C on N's site with added H near the interface of Al2O3 on GaN(0001) (depth 4.1 Å in the GaN, Ga-polar (0001) face against Al2O3, interface 1) was studied in HISS (remark: one site in one model; shallow levels aren't counted), where its stable charge state at the VBM of GaN equals 1 e and its stable charge state at the CBM of GaN equals 0.00 e.
Rhenium diffusion by exchange with a vacancy in AlOs in Pm-3m (on the Al sublattice, in a pair with one Al vacancy) was studied in optB86b-vdW on r2SCAN geometries (remark: the same calculation in r2SCAN missed its lab check), where its extrinsic diffusion activation energy (fixed vacancy concentration) equals 4.69 eV.
CHC* → CH* + C* on N-precovered Ir(111) (5.8 N/nm²) (supercell area of 1.03 nm²) was studied in harmonic transition-state theory on optB88-vdW//rev-vdW-DF2 (remark: the same calculation in rev-vdW-DF2 missed its lab check on clean surfaces' barriers), where its log10 of the reverse rate coefficient in s⁻¹ per surface site at 300 °C, for unit coverages of the reacting species equals 2.5.
Cr on Mo's site in Mo2C in Pbcn (rich limits set by the pure elements or spontaneous vacancies, ignoring other compounds) was studied in RPBE on r2SCAN geometries (remark: not checked against measurements), where its Cr impurity formation energy in the Mo-rich limit, referenced to bulk Cr equals 0.33 eV and its Cr impurity formation energy in the C-rich limit, referenced to bulk Cr equals 0.06 eV.
Within DFT-r2SCAN, an O atom (bonded to 2 In and 2 Zn; 2.63 Å from the defect) at an O vacancy holding two H (charge 0; as two H on metals; the missing O was bonded to 2 In and 1 Zn; nearest metals Zn at 2.0 Å, In at 2.1 Å, Zn at 2.9 Å, In at 3.1 Å and Zn at 3.4 Å) in amorphous 2:1:2 indium-gallium-zinc oxide (remark: such values missed their lab check; a learned potential made the glass; includes a lasting rearrangement of the glass) is found to have a ¹⁷O quadrupolar coupling constant C_Q of 1.45 MHz and a η (EFG) of 0.56.
A Ga atom (with a share of the trapped electrons; neighbours O at 1.85, 1.86 and 1.92 Å; nearest metal Ga at 2.44 Å; 4.18 Å from the defect) at interstitial H (charge -1; as a hydroxyl; nearest metals Ga at 2.6 Å, Ga at 2.6 Å, Ga at 2.7 Å, Ga at 2.8 Å and Ga at 3.0 Å) in non-crystalline In-Ga oxide of metal composition In:Ga = 1:5 was studied in HSE06 on r2SCAN geometries (remark: such values missed their lab check; a learned potential made the glass; metals trap two of the electrons, and in HSE06 such forms are almost never as stable as charge +1; includes a lasting rearrangement of the glass), where its ⁷¹Ga C_Q equals -20.8 MHz and its η (EFG) equals 0.40.
Within rev-vdW-DF2, the band of the antisymmetric Al-F stretch of F bonded to two Al (one mode per cell) on amorphous Al2O3 with 7.2 F per nm² (1.1 nm² cell) (remark: not checked against measurements; one small patch, and a learned potential made the glass; less sure, as it couples to atoms that were held) is found to have an infrared band strength per cell for out-of-plane polarisation of 1.6 km/mol.
A surface N atom (bonded to 2 H and 2 Si; donating an H bond to Cl, donating 2 H bonds to O; 1.3 Å below the adsorbate-free surface's top heavy atom) beside intact adsorbed TaCl5 on (0001)-oriented β-Si3N4 with surface concentrations of 6.0 × 10¹⁴ OH/cm² and 6.0 × 10¹⁴ NH/cm² (at a coverage of 0.67/nm²) was studied in r2SCAN ΔSCF on r2SCAN+rVV10 geometries (remark: its lab check passed, but had no case like this; the surface is metastable, as it has a lower form; a bond of the surface opens), where its N 1s BE (vs. E_vac of the adsorbate-free surface, one-point calibration to experiment) equals 405.73 eV, its nitrogen 1s core-electron binding energy shift (ΔCEBE) from the same level in the substrate equals 2.90 eV, its initial-state contribution to the N 1s core-level shift relative to the substrate peak equals 2.33 eV and its final-state relaxation term in BE(N 1s) − BE(substrate N 1s) equals 0.57 eV.
Silver replacing aluminum (AgAl) in wurtzite AlN (spin-polarized, total moment 2 μB at charge state 0 and 1 μB at charge state -1) was studied in DFT-HSE06, where its ΔQ (0/-1) equals 1.01 amu^½ Å and its largest shift in atomic position between the relaxed 0 and -1 charge states equals 0.07 Å.
Within r2SCAN+rVV10, a shorted thin-film capacitor of wurtzite-structured Al0.86Sc0.14N(0001) with N-terminated VN(111) as top and bottom electrodes (single-domain film of 8 cation layers, zigzag-chain ordering of the minority cation, abrupt interfaces, rocksalt VN coherently strained to the film) (remark: not checked against measurements) is found to have a bulk ⟨Δz⟩ (mean out-of-plane polar cation–anion offset) of 0.56 Å.
The band of the S-H stretch of hydrogen-bonded SH2 bonded to Zn (the higher in wavenumber of 2 such; one mode per cell) on zinc-blende ZnS(110), with one H2S for each top Zn, a third of them split into SH and H (1.2 nm² cell) was studied in rev-vdW-DF2 (remark: not checked against measurements), where its infrared band strength per cell for out-of-plane polarisation equals 36 km/mol.
Within DFT-r2SCAN, F-43m GaP with [Be_Ga] = 1.5×10²¹ cm⁻³ (6.25% of Ga sites) (periodic dopants in charge state q = 0, undoped lattice parameters from r2SCAN, w/o SOC) (remark: the same calculation in HSE06 missed its lab check) is found to have a calculated change in Eg on adding as many holes to the undoped host in jellium of 0.047 eV, an optical effective mass for the same hole doping modelled by a uniform neutralising background instead of dopants of 0.488 m_e and an unscreened plasma energy of the undoped host at the same hole concentration with a jellium background of 2.09 eV.
Within optB88-vdW//rev-vdW-DF2, the reaction Ni(EtCp)2* → Ni(EtCp)* + (EtCp)* on Al/Ni-terminated NiAl(110) precovered with 7.3 CH3 per nm² (1.64 nm² cell) (remark: the same calculation in rev-vdW-DF2 missed its lab check on clean surfaces' barriers; the barrier may be too high, as the path starts above the reactants' lowest state; a lower path, on which other bonds change too, may exist) is found to have a reaction barrier measured from the adsorbed reactant of 2.62 eV and a transition-state energy relative to the gas-phase reactant of 1.65 eV.
Within B3LYP-D4/C-PCM with no outer waters, [V(NH3)(OH)(H2O)4]²⁺(aq) (geometry: octahedral, multiplicity: 3) is found to have a harmonic wavenumber of the highest-frequency mode of 3815 1/cm.
A Si atom (bonded to 1 H at 1.43 Å and 3 N at 1.71 to 1.76 Å; bonded to the added H; 3.6 Å into the amorphous Si3N4 from the interface) at interstitial H (charge -1; 4.6 Å into the amorphous Si3N4 from the interface) in a stack of Si3N4-covered Si(001) was studied in PBEsol ΔSCF on HSE06 geometries (remark: atoms' shifts narrowly missed their lab check; one small model of the interface; the frozen core made Si's shifts 12% too large in test molecules; includes this model's interface dipole), where its Si 2p XPS chemical shift from the mean binding energy inside the defect-free silicon equals 0.98 eV, its Si 2p core-level shift in the initial-state approximation, relative to the average for atoms inside the silicon in the absence of the defect equals -0.30 eV and its final-state shift ΔEFS(Si 2p) from the mean line inside defect-free Si equals 1.28 eV.
the reaction ScCp3* + H* → ScCp2* + CpH* on Al/Sc-terminated Al3Sc(111) precovered with 6.9 H per nm² (supercell area of 2.03 nm²) was studied in harmonic transition-state theory on optB88-vdW//rev-vdW-DF2 (remark: the same calculation in rev-vdW-DF2 missed its lab check on clean surfaces' barriers; the surface itself rearranges; the search may have missed a lower arrangement of the layer; a lower path, on which other bonds change too, may exist; only an estimate, as no saddle converged; may be too fast, as any rise to the separated fragments isn't counted), where its log10 of the forward reaction rate per site in s⁻¹ at unit coverages and 200 °C equals -8.2, its log10 of the forward reaction rate per site in s⁻¹ at unit coverages and 300 °C equals -4.3 and its log10 of the forward reaction rate per site in s⁻¹ at unit coverages and 400 °C equals -1.6.